Relaxed structures from a DFT study of CH2CCH(CH2)O adsorbed on Rh(100)

They can include metastable forms and reference structures, such as a clean host or a free molecule. Learned potentials proposed many of the starting structures, and made any amorphous part.

A slab (C4H5ORh80), relaxed in rev-vdW-DF2 with the first 48 atoms held:
90
Lattice="10.7803 0 0 0 10.7803 0 0 0 25" pbc="T T F"
Rh 0 0 6
Rh 2.695 0 6
Rh 5.39 0 6
Rh 8.085 0 6
Rh 0 2.695 6
Rh 2.695 2.695 6
Rh 5.39 2.695 6
Rh 8.085 2.695 6
Rh 0 5.39 6
Rh 2.695 5.39 6
Rh 5.39 5.39 6
Rh 8.085 5.39 6
Rh 0 8.085 6
Rh 2.695 8.085 6
Rh 5.39 8.085 6
Rh 8.085 8.085 6
Rh 1.347 1.347 7.906
Rh 4.043 1.347 7.906
Rh 6.738 1.347 7.906
Rh 9.433 1.347 7.906
Rh 1.347 4.043 7.906
Rh 4.043 4.043 7.906
Rh 6.738 4.043 7.906
Rh 9.433 4.043 7.906
Rh 1.347 6.738 7.906
Rh 4.043 6.738 7.906
Rh 6.738 6.738 7.906
Rh 9.433 6.738 7.906
Rh 1.347 9.433 7.906
Rh 4.043 9.433 7.906
Rh 6.738 9.433 7.906
Rh 9.433 9.433 7.906
Rh 0 0 9.811
Rh 2.695 0 9.811
Rh 5.39 0 9.811
Rh 8.085 0 9.811
Rh 0 2.695 9.811
Rh 2.695 2.695 9.811
Rh 5.39 2.695 9.811
Rh 8.085 2.695 9.811
Rh 0 5.39 9.811
Rh 2.695 5.39 9.811
Rh 5.39 5.39 9.811
Rh 8.085 5.39 9.811
Rh 0 8.085 9.811
Rh 2.695 8.085 9.811
Rh 5.39 8.085 9.811
Rh 8.085 8.085 9.811
Rh 6.724 1.344 11.719
Rh 9.42 1.333 11.704
Rh 4.03 1.36 11.736
Rh 1.358 4.035 11.739
Rh 4.046 4.038 11.741
Rh 6.744 4.04 11.728
Rh 9.447 4.037 11.745
Rh 4.043 6.726 11.724
Rh 6.745 6.737 11.721
Rh 9.441 6.737 11.736
Rh 1.349 9.432 11.735
Rh 4.044 9.434 11.718
Rh 6.741 9.429 11.718
Rh 9.445 9.44 11.741
Rh 1.356 1.35 11.762
Rh 1.352 6.72 11.75
Rh 5.399 2.687 13.546
Rh 8.059 2.688 13.536
Rh 5.421 5.402 13.538
Rh 2.706 8.094 13.543
Rh 5.396 8.087 13.547
Rh 2.729 10.751 13.542
Rh 5.394 10.774 13.548
Rh 8.061 10.776 13.545
Rh 10.67 2.692 13.615
Rh 0.027 5.367 13.641
Rh 8.096 5.393 13.554
Rh 2.722 5.483 13.609
Rh 8.083 8.084 13.55
Rh 10.775 8.074 13.557
Rh 10.742 10.73 13.607
Rh 2.735 2.613 13.78
C 1.254 2.562 15.133
O 2.822 4.197 15.191
H 0.745 0.46 15.384
C 0.338 1.519 15.422
C 0.506 4.945 15.647
C 1.553 3.858 15.838
H 10.336 4.655 16.125
H 0.856 5.894 16.085
H 10.368 1.637 16.213
H 1.78 3.71 16.915

A slab (C4H5ORh80), relaxed in rev-vdW-DF2 with the first 48 atoms held:
90
Lattice="10.7803 0 0 0 10.7803 0 0 0 25" pbc="T T F"
Rh 0 0 6
Rh 2.695 0 6
Rh 5.39 0 6
Rh 8.085 0 6
Rh 0 2.695 6
Rh 2.695 2.695 6
Rh 5.39 2.695 6
Rh 8.085 2.695 6
Rh 0 5.39 6
Rh 2.695 5.39 6
Rh 5.39 5.39 6
Rh 8.085 5.39 6
Rh 0 8.085 6
Rh 2.695 8.085 6
Rh 5.39 8.085 6
Rh 8.085 8.085 6
Rh 1.347 1.347 7.906
Rh 4.043 1.347 7.906
Rh 6.738 1.347 7.906
Rh 9.433 1.347 7.906
Rh 1.347 4.043 7.906
Rh 4.043 4.043 7.906
Rh 6.738 4.043 7.906
Rh 9.433 4.043 7.906
Rh 1.347 6.738 7.906
Rh 4.043 6.738 7.906
Rh 6.738 6.738 7.906
Rh 9.433 6.738 7.906
Rh 1.347 9.433 7.906
Rh 4.043 9.433 7.906
Rh 6.738 9.433 7.906
Rh 9.433 9.433 7.906
Rh 0 0 9.811
Rh 2.695 0 9.811
Rh 5.39 0 9.811
Rh 8.085 0 9.811
Rh 0 2.695 9.811
Rh 2.695 2.695 9.811
Rh 5.39 2.695 9.811
Rh 8.085 2.695 9.811
Rh 0 5.39 9.811
Rh 2.695 5.39 9.811
Rh 5.39 5.39 9.811
Rh 8.085 5.39 9.811
Rh 0 8.085 9.811
Rh 2.695 8.085 9.811
Rh 5.39 8.085 9.811
Rh 8.085 8.085 9.811
Rh 1.344 1.34 11.739
Rh 6.732 1.347 11.732
Rh 9.429 1.352 11.747
Rh 4.033 4.036 11.745
Rh 6.742 4.04 11.73
Rh 9.43 4.052 11.713
Rh 1.34 6.733 11.735
Rh 4.042 6.733 11.724
Rh 6.737 6.737 11.719
Rh 9.431 6.745 11.726
Rh 1.344 9.427 11.731
Rh 4.047 9.427 11.726
Rh 6.738 9.431 11.723
Rh 9.433 9.434 11.726
Rh 4.025 1.359 11.765
Rh 1.349 4.023 11.757
Rh 8.084 5.405 13.549
Rh 10.772 5.403 13.55
Rh 2.698 8.078 13.544
Rh 5.393 10.772 13.548
Rh 8.074 10.754 13.543
Rh 2.709 2.707 13.65
Rh 5.404 2.703 13.554
Rh 8.061 2.719 13.564
Rh 2.699 5.405 13.553
Rh 5.394 5.396 13.552
Rh 5.394 8.081 13.55
Rh 8.082 8.084 13.551
Rh 10.772 8.099 13.554
Rh 2.696 10.734 13.586
Rh 10.776 10.774 13.646
Rh 10.754 2.751 13.666
C 0.211 1.283 15.173
H 8.882 1.77 15.522
O 2.283 2.489 15.548
C 2.409 0.081 15.636
C 9.928 2.134 15.58
C 1.569 1.321 15.905
H 1.929 9.944 16.011
H 3.415 0.192 16.073
H 10.097 2.874 16.373
H 1.371 1.404 17

A slab (C4H5ORh80), relaxed in rev-vdW-DF2 with the first 48 atoms held:
90
Lattice="10.7803 0 0 0 10.7803 0 0 0 25" pbc="T T F"
Rh 0 0 6
Rh 2.695 0 6
Rh 5.39 0 6
Rh 8.085 0 6
Rh 0 2.695 6
Rh 2.695 2.695 6
Rh 5.39 2.695 6
Rh 8.085 2.695 6
Rh 0 5.39 6
Rh 2.695 5.39 6
Rh 5.39 5.39 6
Rh 8.085 5.39 6
Rh 0 8.085 6
Rh 2.695 8.085 6
Rh 5.39 8.085 6
Rh 8.085 8.085 6
Rh 1.347 1.347 7.906
Rh 4.043 1.347 7.906
Rh 6.738 1.347 7.906
Rh 9.433 1.347 7.906
Rh 1.347 4.043 7.906
Rh 4.043 4.043 7.906
Rh 6.738 4.043 7.906
Rh 9.433 4.043 7.906
Rh 1.347 6.738 7.906
Rh 4.043 6.738 7.906
Rh 6.738 6.738 7.906
Rh 9.433 6.738 7.906
Rh 1.347 9.433 7.906
Rh 4.043 9.433 7.906
Rh 6.738 9.433 7.906
Rh 9.433 9.433 7.906
Rh 0 0 9.811
Rh 2.695 0 9.811
Rh 5.39 0 9.811
Rh 8.085 0 9.811
Rh 0 2.695 9.811
Rh 2.695 2.695 9.811
Rh 5.39 2.695 9.811
Rh 8.085 2.695 9.811
Rh 0 5.39 9.811
Rh 2.695 5.39 9.811
Rh 5.39 5.39 9.811
Rh 8.085 5.39 9.811
Rh 0 8.085 9.811
Rh 2.695 8.085 9.811
Rh 5.39 8.085 9.811
Rh 8.085 8.085 9.811
Rh 1.341 1.344 11.735
Rh 4.036 1.357 11.723
Rh 6.73 1.359 11.706
Rh 9.446 1.355 11.731
Rh 1.34 4.037 11.74
Rh 4.038 4.041 11.73
Rh 6.753 4.038 11.746
Rh 9.44 4.052 11.749
Rh 1.336 6.749 11.741
Rh 4.044 6.733 11.722
Rh 6.744 6.737 11.737
Rh 1.357 9.429 11.726
Rh 4.046 9.431 11.725
Rh 6.729 9.414 11.72
Rh 9.431 9.431 11.726
Rh 9.434 6.76 11.759
Rh 2.73 0.004 13.535
Rh 5.393 0.005 13.534
Rh 5.373 2.694 13.549
Rh 2.719 8.075 13.543
Rh 8.022 0.045 13.552
Rh 2.68 2.699 13.56
Rh 8.042 2.742 13.611
Rh 0.007 5.385 13.562
Rh 2.694 5.389 13.553
Rh 5.386 5.391 13.552
Rh 8.075 5.424 13.565
Rh 0.014 8.019 13.636
Rh 5.399 8.083 13.554
Rh 0.087 0.037 13.66
Rh 10.741 2.679 13.656
Rh 8.094 8.152 13.659
C 9.332 0.395 14.988
O 0.052 9.408 15.189
C 9.573 1.804 15.284
H 8.598 2.421 15.432
C 8.495 8.841 15.626
C 9.589 9.889 15.785
H 8.802 7.909 16.133
H 7.545 9.193 16.057
H 10.178 2.049 16.176
H 9.803 10.085 16.857

A slab (C4H5ORh80), relaxed in rev-vdW-DF2 with the first 48 atoms held:
90
Lattice="10.7803 0 0 0 10.7803 0 0 0 25" pbc="T T F"
Rh 0 0 6
Rh 2.695 0 6
Rh 5.39 0 6
Rh 8.085 0 6
Rh 0 2.695 6
Rh 2.695 2.695 6
Rh 5.39 2.695 6
Rh 8.085 2.695 6
Rh 0 5.39 6
Rh 2.695 5.39 6
Rh 5.39 5.39 6
Rh 8.085 5.39 6
Rh 0 8.085 6
Rh 2.695 8.085 6
Rh 5.39 8.085 6
Rh 8.085 8.085 6
Rh 1.347 1.347 7.906
Rh 4.043 1.347 7.906
Rh 6.738 1.347 7.906
Rh 9.433 1.347 7.906
Rh 1.347 4.043 7.906
Rh 4.043 4.043 7.906
Rh 6.738 4.043 7.906
Rh 9.433 4.043 7.906
Rh 1.347 6.738 7.906
Rh 4.043 6.738 7.906
Rh 6.738 6.738 7.906
Rh 9.433 6.738 7.906
Rh 1.347 9.433 7.906
Rh 4.043 9.433 7.906
Rh 6.738 9.433 7.906
Rh 9.433 9.433 7.906
Rh 0 0 9.811
Rh 2.695 0 9.811
Rh 5.39 0 9.811
Rh 8.085 0 9.811
Rh 0 2.695 9.811
Rh 2.695 2.695 9.811
Rh 5.39 2.695 9.811
Rh 8.085 2.695 9.811
Rh 0 5.39 9.811
Rh 2.695 5.39 9.811
Rh 5.39 5.39 9.811
Rh 8.085 5.39 9.811
Rh 0 8.085 9.811
Rh 2.695 8.085 9.811
Rh 5.39 8.085 9.811
Rh 8.085 8.085 9.811
Rh 1.366 1.338 11.738
Rh 6.726 1.342 11.736
Rh 9.432 1.347 11.727
Rh 4.044 1.353 11.737
Rh 1.345 4.045 11.724
Rh 4.043 4.044 11.729
Rh 6.741 4.036 11.726
Rh 9.432 4.05 11.728
Rh 1.339 6.744 11.74
Rh 4.022 6.733 11.723
Rh 6.759 6.729 11.709
Rh 9.432 6.746 11.746
Rh 4.039 9.443 11.725
Rh 9.437 9.425 11.748
Rh 6.747 9.45 11.734
Rh 1.363 9.433 11.758
Rh 0.006 0.007 13.55
Rh 8.123 0.03 13.549
Rh 2.688 2.718 13.545
Rh 5.398 2.706 13.546
Rh 5.393 5.385 13.533
Rh 5.405 8.035 13.515
Rh 2.634 0.012 13.636
Rh 8.09 2.708 13.552
Rh 10.779 2.698 13.552
Rh -0.001 5.389 13.554
Rh 2.693 5.399 13.553
Rh 8.085 5.397 13.559
Rh 0.002 8.076 13.575
Rh 2.732 8.091 13.64
Rh 5.484 0.027 13.743
Rh 8.052 8.113 13.658
C 5.703 9.256 15.056
O 3.992 0.003 15.199
C 7.043 8.833 15.456
C 3.322 8.46 15.632
C 4.402 9.516 15.809
H 7.731 9.656 15.754
H 3.638 7.497 16.063
H 2.391 8.791 16.123
H 7.083 8.015 16.196
H 4.577 9.732 16.885

A slab (C4H5ORh80), relaxed in rev-vdW-DF2 with the first 48 atoms held:
90
Lattice="10.7803 0 0 0 10.7803 0 0 0 25" pbc="T T F"
Rh 0 0 6
Rh 2.695 0 6
Rh 5.39 0 6
Rh 8.085 0 6
Rh 0 2.695 6
Rh 2.695 2.695 6
Rh 5.39 2.695 6
Rh 8.085 2.695 6
Rh 0 5.39 6
Rh 2.695 5.39 6
Rh 5.39 5.39 6
Rh 8.085 5.39 6
Rh 0 8.085 6
Rh 2.695 8.085 6
Rh 5.39 8.085 6
Rh 8.085 8.085 6
Rh 1.347 1.347 7.906
Rh 4.043 1.347 7.906
Rh 6.738 1.347 7.906
Rh 9.433 1.347 7.906
Rh 1.347 4.043 7.906
Rh 4.043 4.043 7.906
Rh 6.738 4.043 7.906
Rh 9.433 4.043 7.906
Rh 1.347 6.738 7.906
Rh 4.043 6.738 7.906
Rh 6.738 6.738 7.906
Rh 9.433 6.738 7.906
Rh 1.347 9.433 7.906
Rh 4.043 9.433 7.906
Rh 6.738 9.433 7.906
Rh 9.433 9.433 7.906
Rh 0 0 9.811
Rh 2.695 0 9.811
Rh 5.39 0 9.811
Rh 8.085 0 9.811
Rh 0 2.695 9.811
Rh 2.695 2.695 9.811
Rh 5.39 2.695 9.811
Rh 8.085 2.695 9.811
Rh 0 5.39 9.811
Rh 2.695 5.39 9.811
Rh 5.39 5.39 9.811
Rh 8.085 5.39 9.811
Rh 0 8.085 9.811
Rh 2.695 8.085 9.811
Rh 5.39 8.085 9.811
Rh 8.085 8.085 9.811
Rh 1.339 1.348 11.741
Rh 6.732 1.344 11.731
Rh 4.024 1.35 11.746
Rh 4.032 4.037 11.731
Rh 6.756 4.032 11.739
Rh 9.442 4.041 11.738
Rh 1.345 6.744 11.728
Rh 4.043 6.738 11.72
Rh 6.734 6.732 11.719
Rh 9.428 6.741 11.717
Rh 1.35 9.439 11.736
Rh 4.037 9.434 11.73
Rh 6.728 9.433 11.719
Rh 9.426 9.433 11.708
Rh 9.433 1.363 11.761
Rh 1.332 4.04 11.758
Rh 5.398 2.7 13.546
Rh 2.71 5.418 13.543
Rh 10.775 5.443 13.543
Rh 5.39 8.082 13.548
Rh 8.079 8.075 13.544
Rh 10.772 8.096 13.544
Rh 8.05 10.727 13.533
Rh 2.667 0.008 13.629
Rh 2.795 2.705 13.619
Rh 8.043 2.722 13.603
Rh 5.392 5.395 13.551
Rh 8.081 5.413 13.555
Rh 2.698 8.091 13.551
Rh 10.732 10.717 13.62
Rh 5.376 10.768 13.554
Rh 10.751 2.808 13.745
C 10.622 1.212 15.129
O 1.539 2.768 15.22
H 8.473 1.576 15.33
C 9.498 2.032 15.447
C 2.234 0.438 15.634
C 1.172 1.497 15.834
H 3.188 0.758 16.082
H 1.918 10.265 16.087
H 9.555 2.731 16.291
H 1.024 1.702 16.916
